{"compound": "Ca₂Rh₄SnSb₃", "space_group": "No. 115", "method": "r2SCAN", "imaginary part of the interband dielectric function at 3 eV": 7.2, "imaginary part of the interband dielectric function at 5 eV": 6.5}
{"compound": "LaMg₂GeN", "space_group": "No. 63", "method": "r2SCAN", "imaginary part of the interband dielectric function at 0.5 eV": 0.90, "imaginary part of the interband dielectric function at 0.75 eV": 1.6, "imaginary part of the interband dielectric function at 1 eV": 2.2, "imaginary part of the interband dielectric function at 1.25 eV": 4.4, "imaginary part of the interband dielectric function at 1.5 eV": 8.3, "imaginary part of the interband dielectric function at 2 eV": 14}
{"compound": "GdC₂", "space_group": "No. 139", "method": "r2SCAN", "imaginary part of the interband dielectric function at 0.5 eV": 27, "imaginary part of the interband dielectric function at 0.75 eV": 25, "imaginary part of the interband dielectric function at 1 eV": 7.0, "imaginary part of the interband dielectric function at 1.25 eV": 3.0, "imaginary part of the interband dielectric function at 1.5 eV": 1.6, "imaginary part of the interband dielectric function at 2 eV": 3.7}
{"compound": "Ca₂ScPd₉", "space_group": "No. 123", "method": "r2SCAN", "imaginary part of the interband dielectric function at 3 eV": 13, "imaginary part of the interband dielectric function at 5 eV": 6.9}
{"compound": "Y3RuRh2", "space_group": "Cmmm", "method": "r2SCAN", "imaginary part of the interband dielectric function at 0.5 eV": 60, "imaginary part of the interband dielectric function at 0.75 eV": 45, "imaginary part of the interband dielectric function at 1 eV": 32, "imaginary part of the interband dielectric function at 1.25 eV": 21, "imaginary part of the interband dielectric function at 1.5 eV": 15, "imaginary part of the interband dielectric function at 2 eV": 10}
{"compound": "Ti4C2SbSe", "space_group": "P-6m2", "method": "r2SCAN", "imaginary part of the interband dielectric function at 0.5 eV": 53, "imaginary part of the interband dielectric function at 0.75 eV": 38, "imaginary part of the interband dielectric function at 1 eV": 37, "imaginary part of the interband dielectric function at 1.25 eV": 33, "imaginary part of the interband dielectric function at 1.5 eV": 24, "imaginary part of the interband dielectric function at 2 eV": 16}
{"compound": "Sc2MgPt4In", "space_group": "P4/mmm", "method": "r2SCAN", "imaginary part of the interband dielectric function at 0.5 eV": 92, "imaginary part of the interband dielectric function at 0.75 eV": 46, "imaginary part of the interband dielectric function at 1 eV": 32, "imaginary part of the interband dielectric function at 1.25 eV": 14, "imaginary part of the interband dielectric function at 1.5 eV": 9.7, "imaginary part of the interband dielectric function at 2 eV": 5.3}
{"compound": "CaYPt₁₀", "space_group": "No. 47", "method": "r2SCAN", "imaginary part of the interband dielectric function at 0.5 eV": 98, "imaginary part of the interband dielectric function at 0.75 eV": 53, "imaginary part of the interband dielectric function at 1 eV": 57, "imaginary part of the interband dielectric function at 1.25 eV": 37, "imaginary part of the interband dielectric function at 1.5 eV": 29, "imaginary part of the interband dielectric function at 2 eV": 20}
{"compound": "Nb₃NiSi₃", "space_group": "No. 12", "method": "r2SCAN", "imaginary part of the interband dielectric function at 3 eV": 16, "imaginary part of the interband dielectric function at 5 eV": 11}
{"compound": "Ca₂Ni₄Sn₃Ge", "space_group": "No. 115", "method": "r2SCAN", "imaginary part of the interband dielectric function at 3 eV": 7.5, "imaginary part of the interband dielectric function at 5 eV": 6.6}
{"compound": "Tb₄Rh₇Sb₆", "space_group": "No. 229", "method": "r2SCAN", "imaginary part of the interband dielectric function at 3 eV": 12, "imaginary part of the interband dielectric function at 5 eV": 9.4}
{"compound": "HfZr2Ni2AuZn3", "space_group": "Amm2", "method": "r2SCAN", "imaginary part of the interband dielectric function at 3 eV": 14, "imaginary part of the interband dielectric function at 5 eV": 7.9}
{"compound": "La₆RuIr", "space_group": "No. 148", "method": "r2SCAN", "imaginary part of the interband dielectric function at 3 eV": 11, "imaginary part of the interband dielectric function at 5 eV": 5.1}
{"compound": "La₂NiZn₃Ge₄", "space_group": "No. 115", "method": "r2SCAN", "imaginary part of the interband dielectric function at 3 eV": 13, "imaginary part of the interband dielectric function at 5 eV": 9.0}
{"compound": "Mg₂CuSi", "space_group": "No. 38", "method": "r2SCAN", "imaginary part of the interband dielectric function at 3 eV": 15, "imaginary part of the interband dielectric function at 5 eV": 4.7}
{"compound": "Y3NiRu", "space_group": "Pmmn", "method": "r2SCAN", "imaginary part of the interband dielectric function at 3 eV": 14, "imaginary part of the interband dielectric function at 5 eV": 5.6}
{"compound": "La₂Sn₃Bi₃", "space_group": "No. 47", "method": "r2SCAN+rVV10", "imaginary part of the interband dielectric function at 0.5 eV": 104, "imaginary part of the interband dielectric function at 0.75 eV": 66, "imaginary part of the interband dielectric function at 1 eV": 40, "imaginary part of the interband dielectric function at 1.25 eV": 25, "imaginary part of the interband dielectric function at 1.5 eV": 19, "imaginary part of the interband dielectric function at 2 eV": 21}
{"compound": "WMo", "space_group": "P4/nmm", "method": "r2SCAN", "imaginary part of the interband dielectric function at 0.5 eV": 30, "imaginary part of the interband dielectric function at 0.75 eV": 25, "imaginary part of the interband dielectric function at 1 eV": 21, "imaginary part of the interband dielectric function at 1.25 eV": 18, "imaginary part of the interband dielectric function at 1.5 eV": 20, "imaginary part of the interband dielectric function at 2 eV": 30}
{"compound": "Ti₃NbN", "space_group": "No. 221", "method": "r2SCAN", "imaginary part of the interband dielectric function at 0.5 eV": 23, "imaginary part of the interband dielectric function at 0.75 eV": 43, "imaginary part of the interband dielectric function at 1 eV": 41, "imaginary part of the interband dielectric function at 1.25 eV": 48, "imaginary part of the interband dielectric function at 1.5 eV": 30, "imaginary part of the interband dielectric function at 2 eV": 22}
{"compound": "SrIrO₃", "space_group": "No. 15", "method": "r2SCAN", "imaginary part of the interband dielectric function at 3 eV": 0.48, "imaginary part of the interband dielectric function at 5 eV": 2.0}
{"compound": "Y3Pd2", "space_group": "R-3", "method": "r2SCAN", "imaginary part of the interband dielectric function at 0.5 eV": 80, "imaginary part of the interband dielectric function at 0.75 eV": 51, "imaginary part of the interband dielectric function at 1 eV": 38, "imaginary part of the interband dielectric function at 1.25 eV": 32, "imaginary part of the interband dielectric function at 1.5 eV": 23, "imaginary part of the interband dielectric function at 2 eV": 15}
{"compound": "VRh₃Zn₂", "space_group": "No. 123", "method": "r2SCAN", "imaginary part of the interband dielectric function at 3 eV": 19, "imaginary part of the interband dielectric function at 5 eV": 6.7}
{"compound": "AgNiF₂", "space_group": "No. 166", "method": "r2SCAN+U+rVV10", "imaginary part of the interband dielectric function at 0.5 eV": 0.56, "imaginary part of the interband dielectric function at 0.75 eV": 3.8, "imaginary part of the interband dielectric function at 1 eV": 1.8, "imaginary part of the interband dielectric function at 1.25 eV": 0.81, "imaginary part of the interband dielectric function at 1.5 eV": 0.47, "imaginary part of the interband dielectric function at 2 eV": 0.25}
{"compound": "Mo2Rh5Ir", "space_group": "Amm2", "method": "r2SCAN", "imaginary part of the interband dielectric function at 0.5 eV": 73, "imaginary part of the interband dielectric function at 0.75 eV": 62, "imaginary part of the interband dielectric function at 1 eV": 47, "imaginary part of the interband dielectric function at 1.25 eV": 45, "imaginary part of the interband dielectric function at 1.5 eV": 52, "imaginary part of the interband dielectric function at 2 eV": 55}
{"compound": "Ag₆Au₅", "space_group": "No. 12", "method": "r2SCAN", "imaginary part of the interband dielectric function at 3 eV": 6.2, "imaginary part of the interband dielectric function at 5 eV": 4.0}
{"compound": "SrAl₃Ge₃", "space_group": "No. 148", "method": "r2SCAN", "imaginary part of the interband dielectric function at 0.5 eV": 15, "imaginary part of the interband dielectric function at 0.75 eV": 12, "imaginary part of the interband dielectric function at 1 eV": 11, "imaginary part of the interband dielectric function at 1.25 eV": 11, "imaginary part of the interband dielectric function at 1.5 eV": 7.5, "imaginary part of the interband dielectric function at 2 eV": 4.0}
{"compound": "La3Mg3Pt2In", "space_group": "P-62m", "method": "r2SCAN", "imaginary part of the interband dielectric function at 3 eV": 8.8, "imaginary part of the interband dielectric function at 5 eV": 6.6}
{"compound": "Ti2V2C3", "space_group": "C2/m", "method": "r2SCAN", "imaginary part of the interband dielectric function at 0.5 eV": 42, "imaginary part of the interband dielectric function at 0.75 eV": 39, "imaginary part of the interband dielectric function at 1 eV": 31, "imaginary part of the interband dielectric function at 1.25 eV": 28, "imaginary part of the interband dielectric function at 1.5 eV": 25, "imaginary part of the interband dielectric function at 2 eV": 18}
{"compound": "La₃CuIn₃Ge₂", "space_group": "No. 189", "method": "r2SCAN", "imaginary part of the interband dielectric function at 0.5 eV": 24, "imaginary part of the interband dielectric function at 0.75 eV": 33, "imaginary part of the interband dielectric function at 1 eV": 47, "imaginary part of the interband dielectric function at 1.25 eV": 36, "imaginary part of the interband dielectric function at 1.5 eV": 25, "imaginary part of the interband dielectric function at 2 eV": 27}
{"compound": "Ba2FePtO6", "space_group": "Fm-3m", "method": "r2SCAN+U", "imaginary part of the interband dielectric function at 3 eV": 3.4, "imaginary part of the interband dielectric function at 5 eV": 3.3}
{"compound": "Sc₃Hf₅P₈", "space_group": "No. 166", "method": "r2SCAN", "imaginary part of the interband dielectric function at 0.5 eV": 27, "imaginary part of the interband dielectric function at 0.75 eV": 10, "imaginary part of the interband dielectric function at 1 eV": 6.8, "imaginary part of the interband dielectric function at 1.25 eV": 6.1, "imaginary part of the interband dielectric function at 1.5 eV": 6.0, "imaginary part of the interband dielectric function at 2 eV": 7.1}
{"compound": "LaAuAsO", "space_group": "P4/nmm", "method": "r2SCAN", "imaginary part of the interband dielectric function at 3 eV": 14, "imaginary part of the interband dielectric function at 5 eV": 5.9}